Computed values

Calculations on Y-site Mg (MgY) in rhombohedral YOF (R$\bar{3}$m) with r2SCAN yield a nearest-neighbour distance d$_{NN}$ of Mg (neighbour: F), charge +2 of 2.00 Å, a Mg displacement from the ideal lattice site, charge state +2 of 0.58 Å, a nearest-neighbour distance d$_{NN}$ of Mg (neighbour: O), charge +1 of 2.01 Å and a Mg displacement from the ideal lattice site, charge state +1 of 0.49 Å.